{"formula": "GeSnO3", "sg": "Pm-3m", "xc": "PBEsol", "calculated minimum direct band gap [eV]": 2.392}
{"formula": "TiV2CrC4", "sg": "R3m", "case": "+0.75% biaxial strain in the (0001) plane", "xc": "PBEsol", "V/N [Å³ per atom]": 8.9}
{"formula": "BaYbCu2Se2F2", "sg": "P4mm", "xc": "PBEsol", "remark": "doubtful: the pseudopotential, basis or grid may have caused an error", "average nearest-neighbor distance at the 4-coordinate Yb site [Å]": 2.275}
{"formula": "MnBeSe2", "sg": "P-4m2", "case": "UUD spin structure", "xc": "LDA", "largest on-site spin moment [μB]": 4.039, "energy relative to the solution from a ferromagnetic initial guess [meV per Mn atom]": -189.6}
{"formula": "KNa4Br5", "sg": "Immm", "xc": "r2SCAN", "harmonic average of the effective mass of holes over crystal directions [mₑ]": 1.165}
{"formula": "LaTlSeTe", "sg": "R3m", "xc": "r2SCAN", "formation energy from the elements [eV per atom]": -1.51}
{"formula": "Fe2IrCo2NiGa2", "sg": "P-4m2", "xc": "PBEsol", "transverse wave speed c_T in a polycrystalline solid [km/s]": 2.680, "Debye temperature derived from elastic moduli [K]": 392.7}
{"formula": "ScInTe2", "sg": "R-3m", "xc": "r2SCAN", "density of states within about 0.2 eV of the Fermi energy [states/eV per atom]": 0.212, "avg. Fermi velocity v_F [10⁵ m/s]": 2.434, "Hill shear modulus [GPa]": 22.87, "VRH Young's modulus [GPa]": 56.09, "elastic stiffness constant C11 [GPa]": 66.14, "elastic stiffness constant C12 [GPa]": 17.65}
{"formula": "Nb2Mo3", "sg": "R-3m", "xc": "LDA", "formation energy from the elements [eV per atom]": -0.12}
{"formula": "MoN (molybdenum mononitride)", "sg": "Pnma", "case": "ε_[001] = -2.4%, uniaxial", "xc": "AM05", "density of states within about 0.2 eV of the Fermi energy [states/eV per atom]": 0.402}
{"formula": "TiVCSi", "sg": "P-3m1", "case": "ε_[0001] = -1.6%, uniaxial", "xc": "HSE06", "density of states within about 0.2 eV of the Fermi energy [states/eV per atom]": 0.303, "energy relative to the unstrained structure [meV atom⁻¹]": 3.297, "axial stress under uniaxial loading (tensile positive) [GPa]": -5.259}
{"formula": "Ti2TaC", "sg": "P6_3/mmc", "case": "external pressure of 20 GPa", "xc": "HSE03", "calculated band gap [eV]": 0.00}
{"formula": "Ru2PtAl3", "sg": "P4/mmm", "xc": "r2SCAN", "V/N [Å³ per atom]": 13.5}
{"formula": "Mo2Si", "sg": "I4/mcm", "xc": "r2SCAN", "crystallographic density D_x [g/cm³]": 8.420, "average nearest-neighbour interatomic distance [Å]": 2.523, "cell length a [Å]": 5.937, "c [Å]": 4.923, "average nearest-neighbor distance at the 5-coordinate Mo site [Å]": 2.573}
{"formula": "TiNi6As", "sg": "P4/mmm", "xc": "PBEsol", "density of states within about 0.2 eV of the Fermi energy [states/eV per atom]": 0.544}
{"formula": "K2Pd2CoS4", "sg": "Fmmm", "case": "AFM stacking of FM (001) layers", "xc": "r2SCAN", "remark": "doubtful: it includes the strain energy of another functional's geometry", "relative energy (reference: run with ferromagnetic initial moments) [meV per Co atom]": -0.56}